Simulation summary

| compound | space group | system | theory | remark | result |
|---|---|---|---|---|---|
| reaction of aqueous Ag(C2H3O2)(H2O)2 with C2H3O2⁻ to form Ag(C2H3O2)2(H2O)⁻ and H2O | - | ligand, in any protonation state: acetate | ωB97M-V/SMD//B3LYP-D4 with 12 explicit outer waters | this method missed its lab check; the method's mean absolute error on like measurements is 2.5 log units | log K for binding at 25 °C 0.0; standard Gibbs energy of reaction (Δ_rG°) at 25 °C 0.0 kJ/mol |
| outward N diffusion step at the RuAl(110) surface terminated by Al and Ru | - | 1.3 N/nm², most stable site at 2.15–4.3 Å depth → most stable site at depth ≤ 2.15 Å | BEEF-vdW + harmonic transition-state theory on rescaled rev-vdW-DF2 geometries and vibrations | not checked against measurements | base-10 logarithm of the rate constant in s⁻¹ at 200 °C -0.7; base-10 logarithm of the rate constant in s⁻¹ at 300 °C 1.7; base-10 logarithm of the rate constant in s⁻¹ at 400 °C 3.5 |
| Al1 N2 Ti1 | I4_1/amd | C bound to the Ti vacancy, C next to 1 N, one Al atom moved from its own site to a site of Ti, host N displaced off the lattice sites, including the vacancy's formation, C taken from CH4 with release of H2, removed Ti referred to the pure element | RPBE on rescaled r2SCAN geometries | not checked against measurements; a site further from the vacancy may bind it more | heat of solution without zero-point correction 7.83 eV; solution energy including r2SCAN zero-point energy 7.33 eV |
| a-In-Zn-O (cation ratio In:Zn = 1:5) | - | In atom (bonded to 6 O; to 5 O without the defect; 2.88 Å from the defect) at an O vacancy (charge +2; the missing O was bonded to 4 Zn; nearest metals Zn at 2.2 Å, Zn at 2.2 Å, Zn at 2.3 Å, Zn at 2.6 Å and In at 2.9 Å) | r²SCAN | such values missed their lab check, which had only other elements; a learned potential made the glass | ¹¹⁵In nuclear quadrupole coupling constant (C_Q) -273 MHz; asymmetry parameter of the nuclear quadrupole interaction 0.41 |
| tantalum metal | Im-3m | diffusion of interstitial Pd | r²SCAN | not checked against measurements; activation energies built on it missed their lab check | activation energy for migration in three dimensions 0.14 eV |
| gas-phase dissociative ionization e⁻ + Co(CO)(NO)(CNMe) → Co(CO)(CNMe) + NO⁺ + 2 e⁻ | - | CNMe: methyl isocyanide | CCSD(T)//ωB97X-D3(BJ) | not checked against measurements; some of this molecule's thresholds have a large triples correction | thermodynamic threshold energy at 0 K 10.90 eV |
| zinc blende ZnS | - | diffusion of interstitial Mg, path: the lowest for long-range travel, charge +2 | HSE06 | a rival form or path lies close; not checked against measurements | pressure derivative of the migration barrier, dE_m/dP 2.6 Å^3; strain derivative of the migration barrier for biaxial strain in the (001) plane (tensile positive) -10 meV/%; min. dE_m/dε over orientations (uniaxial stress ∥ [110], tensile ε > 0) -22 meV/%; maximum strain derivative of the migration barrier over orientations, uniaxial stress along [110] (tensile strain positive) 12 meV/% |
| rutile TiO2 with 4 V for Ti and 1 Ti vacancy in 12 formula units | - | lowest arrangement found, stress-free, space group P1, the ideal rutile cell's axes a ≤ b | PBEsol on r2SCAN+rVV10 geometries | this method missed its lab check | optical dielectric constant ε_opt (E ∥ a) 7.20; b-axis optical permittivity 7.14; electronic (ion-clamped) permittivity along c 8.21 |